At the r2SCANh level, triclinic Sn24Ge7O36(CO4) (P1) shows a calculated band-gap energy of 2.42 eV. According to r2SCAN, CaGdPt4 (F-43m) has a bulk modulus B0 of 162 GPa.